Calculated properties

formula  space group  system  method  remark  result
intermediate of the gas-phase reaction MoH2Cp2 + Si(OCH3)(OSiH3)3 → MoH(OSi(OSiH3)3)Cp2 + CH4  -  singlet, whose only reacting bonds are the old Mo-H and the new C-H; second reactant: a molecular model of a methoxy group; surface modeled: silica  r2SCAN-D4//ωB97X-D3(BJ)  not checked against measurements  relative enthalpy at 298 K (vs. separated reactants) 73.8 kJ/mol
wz-ZnS with a cation-site Cd concentration of 50%  -  stress-free, one quasi-random Zn24Cd24S48 cell, single domain  DFT-HSE06  not checked against measurements; uncertain, as one strain is very soft  d33 piezoelectric coefficient 4.4 pm/V; d31 piezoelectric coefficient -2.4 pm/V; d15 piezoelectric coefficient -6.3 pm/V
hydrogen ingress at the Al/Ru-terminated (110) face of RuAl  -  the most weakly bound atom of an adsorbed layer of 10.5 H atoms/nm² (8 per cell), with the others left on the surface, from its most stable site on the surface to that up to 2.15 Å deep  RPBE on rescaled rev-vdW-DF2 geometries  not checked against measurements  ZPE-uncorrected overall barrier 1.01 eV
gas-phase dissociative ionization e⁻ + LaH(NMe2)2 → LaH(NMe2) + NMe2⁺ (rearranged) + 2 e⁻  -  -  CCSD(T)//ωB97X-D3(BJ)  not checked against measurements  0 K thermochemical threshold energy 9.35 eV
N on O's site in amorphous In-Ga oxide (In:Ga = 1:5)  -  mean over 6 sites with 3 Ga around the replaced O  DFT-HSE06  a learned potential made the glass; not checked against measurements, and a related check on crystals missed; the sites that gave a value needn't be typical  V_O filling energy per ½N₂ (charge +2 vacant, -1 occupied, εF at the CBM, negative if energy is released) -1.15 eV
4H-carborundum  -  beryllium substitutional on silicon, 4H polytype, charge 0, spin 1, on the hexagonal site of Si, about Cs symmetry, nucleus: Si with 4 C at 1.87 to 1.90 Å, 1.87 Å from the atom with the most spin, mean of 2 alike, the higher in isotropic coupling's size of 2 such  DFT-HSE06  -  net unpaired spin inside the atomic Voronoi polyhedron 0.007 electrons; s-orbital spin population in the atom's PAW sphere -0.003 electrons; PAW-sphere p spin population of the atom -0.001 electrons; d-orbital spin population in the atom's PAW sphere 0.009 electrons
cubic Sc2O3  Ia-3  interstitial H, charge -1, C3 symmetry  DFT-r2SCAN  -  average H–Sc bond length (3 bonds of the defect H, 80-site supercell, single k-point) 2.086 Å; total spin magnetic moment 0 μ_B
GaSb  F-43m  under a constant hydrostatic tension of 2 GPa, in tension along [100], other stresses relaxed, stress and strain counted from the hydrostatic state  RPBE  -  true tensile stress at 15% strain 6.33 GPa; true tensile stress at 17.5% strain 6.99 GPa; true tensile stress at 20% strain 7.47 GPa; true tensile stress at 22.5% strain 7.84 GPa; true tensile stress at 25% strain 8.12 GPa; true tensile stress at 27.5% strain 8.30 GPa